DFT results

Q: What does DFT-PBEsol give for ZrTi2Pt3Si3 (space group P3m1) (-1% (0001) biaxial strain)?
A: The theoretical smallest direct gap is 1.376 eV.

Task: estimate the DFT (r2SCAN) result for CsKSe (space group C2/m) (constrained to the CsTlSe lattice).
Answer: static permittivity 5.5

Q: What does DFT (r2SCAN) give for ZnPbF6 (space group R-3)?
A: The volume is 11.5 Å³/atom.

Task: estimate the SCAN+rVV10 result for Hf3Ru2Ni (space group P4/mmm) (constrained to the Hf3Ru2Ir lattice).
Answer: density of states within about 0.2 eV of the Fermi level 0.685 states/eV per atom